Calculated properties

SevenNet-l3i5 (machine-learned potential) gives orthorhombic ZnMgO$_{2}$ (Pmmn, No. 59) a volume of 9.9 Å³ per atom.

PET-OMat-S (machine-learned potential) predicts that stannite ZnCu$_{2}$SiS$_{4}$ (I-42m, No. 121) (+1.6% biaxial strain parallel to (110)) has an energy relative to the unstrained cell of 4.333 meV/atom and a mean in-plane stress, positive in tension of 2.322 GPa.